Simulation summary

- In2ZrI6 in R-3: mBEEF calculated direct band gap 1.693 eV
- Ba2MgAu4Si3 in P-4m2, neutral N_{i}, pure-element reservoirs, 40-atom supercell: HSE06 (remark: doubtful: it includes the strain energy of another functional's geometry) ΔEf 0.3 eV
- HfNi2Si2 in I4/mmm, Bi_{Hf}, site fraction 1/5: HISS density of electronic states g(E) within roughly 0.4 eV on either side of the Fermi level 0.281 states/eV per atom
- LuTlPo2 in R-3m: optB88-vdW ΔEf -0.8 eV per atom